near-interface oxygen vacancy in a-Al2O3/a-InGaZn4O7 (3-coordinated site (all Al) in a-Al2O3, 5.2 Å away from interface 1, EF at the top of the a-InGaZn4O7 valence band, μ set by molecular O2) was studied in DFT-HSE06 (remark: one site in one model; a nearby site is lower; a lower state of another sort isn't counted; includes a wider rearrangement of the stack; not converged with the cell's size; a lower structure may be missing; not checked against measurements), where its E^f (q = +2) equals -1.35 eV.
gaseous GeH2Br2⁺ (doublet, cation of: dibromogermane) was studied in ωB97X-D3(BJ), where its center-to-ligand Ge-H separation equals 1.513 Å, its center-to-ligand Ge-Br separation equals 2.330 Å, its angle between two Ge–Br bonds equals 77 deg, its ∠Br–Ge–H equals 111 deg and its angle between two Ge–H bonds equals 125 deg.
the reaction of surface-bound MoI2 with one hydrogen adatom that leaves MoI and HI adsorbed on the Mo/N-terminated (001) face of beta-phase Mo2N was studied in harmonic transition-state theory on optB88-vdW//rev-vdW-DF2 (remark: the same calculation in rev-vdW-DF2 missed its lab check on barriers; the program warned about an electronic state; probably too high; only an estimate, as no saddle converged), where its log10 of the forward rate constant in site⁻¹ s⁻¹ at 200 °C and unit coverages equals -9.9, its log10 of the forward rate constant in site⁻¹ s⁻¹ at 300 °C and unit coverages equals -5.7 and its log10 of the forward rate constant in site⁻¹ s⁻¹ at 400 °C and unit coverages equals -2.7.
Zn7Nb6 [R-3m, rhombohedral] (r2SCAN-relaxed structure) was studied in LAK, where its ⟨vF⟩ equals 3.65 ×10⁵ m/s.
Al in place of N in the a-HfO2 stack between TiN(001) electrodes (site 2.6 Å from the electrode's outer plane (interface 1), 5 Ti neighbours, 8.6×10¹³ /cm²) was studied in DFT-HSE06 (remark: one site in one model; the defect moves or rebonds away from this site), where its Bader charge on Al equals 2.50 e.
O in place of N in the a-ZrO2 stack between TiN(001) electrodes (4.2 Å into the electrode, measured from interface 1, bonded to 6×Ti, 8.6×10¹³/cm²) was studied in LAK (remark: one site in one model; the oxide holds a little charge at the Fermi level; only its sign was checked against measurements), where its electron Schottky barrier shift (positive if the effective work function rises) equals -0.02 eV.
An O atom (bonded to 2 In and 2 Zn; 3.98 Å from the defect) at interstitial H (charge -1; as H on metal; nearest metals In at 1.8 Å, In at 2.0 Å, In at 2.9 Å, In at 2.9 Å and In at 3.0 Å) in amorphous In-Zn-O with In:Zn = 1:1 was studied in HSE06 on r2SCAN geometries (remark: such values missed their lab check; a learned potential made the glass; usually not the lowest form at this charge), where its ¹⁷O C_Q equals 2.21 MHz.
Si3Ge (space group P-4m2) in which Al replaces 1.04% of the Si atoms (3.8×10²⁰ cm⁻³) (ordered alloy, periodic array of neutral dopants, site beside 2 Si and 2 Ge, at the undoped r2SCAN lattice, site symmetry mm2, no spin-orbit coupling) was studied in LAK on r2SCAN geometries (remark: not checked against measurements; another form is close in energy, and other methods may prefer it), where its height of the valence-band maximum (VBM) above the Fermi energy equals 0.171 eV and its Fermi level position below the conduction band minimum equals 1.048 eV.
The reaction SiH2(g) + CH3* → CH2(SiH3)* (insertion in a surface bond) at a surface Si atom at a step's edge on otherwise H-terminated 4H-SiC(000-1) with bilayer steps (H bonded to a neighbouring Si, A = 2.62 nm² per cell) was studied in transition-state theory on HSE06-D3(BJ)//r2SCAN+rVV10 (remark: not checked against measurements; a structure isn't fully relaxed), where its log10 of the gas-surface reaction rate in s⁻¹ per free site at a reactant gas pressure of 1 Torr and 1100 °C equals 0.9, its log10 of the gas-surface reaction rate in s⁻¹ per free site at a reactant gas pressure of 1 Torr and 1350 °C equals 1.3 and its log10 of the gas-surface reaction rate in s⁻¹ per free site at a reactant gas pressure of 1 Torr and 1600 °C equals 1.5.
Within rev-vdW-DF2, the reaction CH2CC* → CHCC* + H* on Mo(111) is found to have a TS C···H distance (bond cleavage) of 1.50 Å, a ν‡ (magnitude of the imaginary frequency, fixed slab) of 952 cm^-1, a q_Bader(ads) at the TS of -1.84 e and a zero-point energy contribution to the forward activation barrier of -0.15 eV.
Within r2SCAN on r2SCAN+rVV10 geometries, a C atom (in C3H7O; bonded to 3 H and C; one of 2 alike) of reacted acetone (turned into C3H7O (with H from the slab, on Si)) on (100)-oriented Si0.5Ge0.5 in the 2×1 dimer reconstruction with one chemisorbed H at every dimer atom (surface coverage 0.82 nm⁻²) (remark: one random arrangement of the alloy; other products may be lower) is found to have a Bader effective charge of carbon in the ground state of 0.01 e, a Q_Bader of C (final state, incl. core-hole charge) of -1.10 e and a number of electrons gained by the adsorbate on core-hole formation from Bader analysis, which overestimates the charge transfer of 0.12.
Within DFT-r2SCAN, an In atom (bonded to 5 O at 2.06 to 2.18 Å) in amorphous indium gallium zinc oxide with an atomic ratio of In:Ga:Zn = 10:1:1 (non-defective cell, melt-quench realization 1) (remark: such values missed their lab check, which had only other elements; a learned potential made the glass) is found to have a QCC C_Q for In-115 of 207 MHz and an electric-field-gradient (EFG) asymmetry η of 0.20.
Within scalar-relativistic LDA, a free pair of neutral magnesium and molybdenum atoms (lowest state found, impact parameter b = 0, vs. Ecm) (remark: not checked against measurements) is found to have a distance of closest approach at 1000 eV of 0.500 Å and a distance of closest approach at 3000 eV of 0.3293 Å.
Within ωB97M-V/SMD//B3LYP-D4, the aqueous cleavage of the Si-O bond of Si(OH)3-OSiH3 (a cluster model of SiO2) by HF with H3O⁺ (3 further explicit waters, etchant at 1 mol/L, its parts already together, associative path) (remark: this method missed its lab check) is found to have a Gibbs free energy of the product complex relative to the separated reactants at 25 °C of 13.3 kJ mol⁻¹.
Within PBE0-D3(BJ)//ωB97X-D3(BJ), the gas-phase dissociative electron attachment e⁻ + NEtMe2 → (CH3)2NCHCH3⁻ + H (parent molecule: ethyldimethylamine) (remark: not checked against measurements) is found to have a thermodynamic threshold (T = 0 K) of 4.16 eV.
an Cu atom dissolved interstitially in amorphous Al2SiO5 (net charge +1, Fermi energy at midgap, cell average over ground-state sites) was studied in DFT-r2SCAN (remark: not checked against measurements; a learned potential made the glass), where its formation energy with μ_Cu = E(bulk Cu) equals 1.21 eV and its E_sol vs. isolated Cu atom equals -2.69 eV.
Within dielectric-dependent range-separated hybrid r2SCAN, Ga_Sn defect in a free-standing 1T-SnS2 monolayer (remark: the defect holds the carrier little better than the perfect sheet does; the same atoms are lower as another defect; such values missed their lab check) is found to have a trap level Et − Ev (2+/1+) of -0.05 eV, a trap depth Ec − Et (2+/1+) of 3.64 eV and a (+2/+1) transition level referenced to vacuum of -8.08 eV.
Within DFT-HSE06, low-density amorphous InGaZnO4 (mass density 5.24 g/cm³) containing an Cl_i defect (site where it sits as a chloride ion in charge state -1, Cl bonded to two Zn atoms at 2.31 and 2.53 Å, EF at the CBM, relative to ½Cl2) (remark: a learned potential made the glass; not checked against measurements; one site in one model) is found to have a defect formation energy E^f[X^q] for q = -1 of -1.82 eV.
Within r2SCAN on r2SCAN+rVV10 geometries, the reaction Si-O + H2O → Si-OH + H-O of one molecule with one Si-O bond in fluorosilicate glass (SiOF) with 7% F (modelled as Si36F8O68) (at one 1.63 Å bond picked for a low transition state and for a low product, with the attacked Si bonded to 4 O, and the leaving O to 2 Si at an angle of 123° to the bond) (remark: not checked against measurements; the glass is a bond-switching model) is found to have a ΔE(free molecule + empty glass → pre-reaction complex) of -0.22 eV.
Within r2SCAN on r2SCAN+rVV10 geometries, an unsupported (100) nanosheet comprising 6 cationic layers of m-ZrO2 (P21/c) (O → NH substitution, 1 per 28 Å² on each side) (remark: not checked against measurements) is found to have a γ_surf (mean of both faces, relative to the crystal and free NH3 and H2O at 0 K) of 2.44 J/m2, a total energy referenced to the monoclinic (P21/c) bulk crystal and isolated NH3 and H2O at T = 0 K of 702.3 meV per cation and an energy per O-to-NH exchange on the clean film by reaction with NH3 and loss of H2O (products minus reactants) of 1.222 eV.
Within DFT-r2SCAN, the extrinsic (extra-plane) stacking fault on (111) in BAs [F-43m, cubic] is found to have a normal displacement across the fault (positive for expansion) of 0.042 Å and an electron potential energy discontinuity at the fault, positive if higher on the cation-face side of -0.055 eV.
gaseous BH2(NH3) (name: amminedihydridoboron) was studied in ωB97M-V//ωB97X-D3(BJ), where its B 2p character of the vertically ionized orbital equals 82 %, its B 2s character of the vertically ionized orbital equals 6 %, its H 1s character of the vertically ionized orbital equals 5 %, its vacated-MO fraction outside the free atoms' occupied AO shells (vertical ionization) equals 6 % and its √⟨r²⟩ of the orbital emptied upon vertical ionization equals 1.5 Å.
Within RPBE + Boltzmann transport with electron-phonon scattering, AlAg2Li [Fm-3m, cubic] (remark: the same calculation in r2SCAN missed its lab check on Hall coefficients for a constant mean free path) is found to have an ordinary Hall coefficient R0 in the weak-field limit at 295 K (negative for electron-like carriers) of 0.561 ×10⁻¹⁰ m³/C and a 295 K carrier Hall mobility (phonon scattering only) of 11 cm²/Vs.
Within binary-encounter-Bethe (BEB) theory on Hartree-Fock orbitals with an ωB97M-V threshold, gaseous ZnEt (name: ethylzinc) (remark: not checked against measurements) is found to have a total electron impact ionisation cross-section at 8 eV of 0.200 Å², a total electron impact ionisation cross-section at 10 eV of 0.679 Å², a total electron impact ionisation cross-section at 12 eV of 1.26 Å², a total electron impact ionisation cross-section at 15 eV of 2.25 Å², a total electron impact ionisation cross-section at 20 eV of 4.15 Å² and a total electron impact ionisation cross-section at 30 eV of 6.76 Å².
an O vacancy holding one H in amorphous In-Zn oxide (In:Zn = 5:1) (q = +1, H–Zn = 1.71 Å, H–In = 1.79 Å, nearest O at 2.80 Å from H) was studied in DFT-r2SCAN (remark: a learned potential made the glass; this method's wavenumbers just missed their lab check), where its top harmonic frequency among the H vibrations equals 1714 cm^-1 and its net charge on H by Bader partitioning equals -0.40 e.
The etch step (*N)2Si(OH)2 + H2O(g) → (*N)Si(OH)3 + *NH (H2O breaking the Si-N back bond; once the site has reacted with 1 H2O; the site also has a dative bond to *NH2) on β-Si3N4(0001) terminated with 6.0 NH2/nm² and 6.0 NH/nm² (surface unit cell of 1.50 nm²) was studied in ωB97M-V//r2SCAN+rVV10 (remark: r2SCAN+rVV10 missed its lab check on barriers; a higher saddle may lie on the way; a lower path may exist; other bonds change too), where its reverse activation energy equals 2.14 eV.
An O atom (bonded to 1 In and 2 Ga; 3.79 Å from the defect) at an O vacancy (charge +2; the missing O was bonded to 3 Ga; nearest metals Ga at 2.5 Å, Ga at 2.7 Å, Ga at 3.3 Å, Zn at 3.3 Å and Zn at 3.4 Å) in amorphous indium gallium zinc oxide with an atomic ratio of In:Ga:Zn = 1:2:1 was studied in DFT-r2SCAN (remark: such values missed their lab check; a learned potential made the glass; includes a lasting rearrangement of the glass; the sign means little, as η is near 1), where its ¹⁷O C_Q equals 5.30 MHz and its electric-field-gradient (EFG) asymmetry η equals 0.97.
The removal of one surface atom as YCl3(g) on initially clean bixbyite Y2O3(111) after adsorption of 4.6 HCl/nm² (surface unit cell of 1.94 nm²) was studied in rev-vdW-DF2//r2SCAN+rVV10 (remark: not checked against measurements; a rebuilt layer, which a real surface needn't reach; an upper bound), where its energy cost of removal at the easiest site found, with any ligands abstracted from the surface equals 6.17 eV.
Within PBE0-D3(BJ)/SMD//B3LYP-D4 with no outer waters and a literature proton hydration energy, the proton dissociation step [TiO(H3PO4)(H2O)4]^2+ <=> [TiO(H2PO4)(H2O)4]^+ + H^+ in water (ligand, in any protonation state: phosphate) (remark: the same calculation in ωB97M-V/SMD missed its lab check; the method's mean absolute error on like measurements is 4.1 log units) is found to have an acidity constant pK_a at 25 °C of -5.5.
Within RPBE on rescaled r2SCAN geometries, one fluorine atom captured by a single vacancy in W [Im-3m, cubic] (remark: not checked against measurements) is found to have a log10 of the vacancy concentration per host atom required to trap 50% of the F at 100 °C of -56.2, a log10 of the vacancy concentration per host atom required to trap 50% of the F at 400 °C of -31.7 and a log10 of the vacancy concentration per host atom required to trap 50% of the F at 800 °C of -20.3.
wurtzite-type GaN containing Ti at 18.8% of cation sites and charge-balancing cation vacancies at 6.25% of cation sites (zero stress, single Ga36Ti9N48 SQS, homogeneous polarization switching via the nonpolar h-BN-like phase) was studied in r2SCAN+rVV10, where its volume per cation at the transition state equals 21.95 Å3, its (c/a)_TS equals 1.361 and its calculated band gap Eg (at the transition state) equals 1.98 eV.
Within RPBE//rev-vdW-DF2, a (201) slab of HfSi [Pnma, orthorhombic] (outer planes as cut: HfSi/Hf/Hf/HfSi at depths of 0.0/0.6/0.7/1.3 Å, axes: 6.9 × 3.8 × 5.2 Å) (remark: not checked against measurements) is found to have a γ_surf (at mid-range chemical potentials) of 2.35 J/m2.